Computed values

* BaMn2O8 [Fddd]: r2SCAN+U magnetization M 0.00 μB per atom
* YCoSi2 [Cmcm]: r²SCAN E_form -0.75 eV atom⁻¹
* Ca3Ni5Si [P-3m1]: r²SCAN average volume per atom 15.3 Å³/atom
* TlFe(SO4)2 [R-3]: r2SCAN+U theoretical band gap 2.37 eV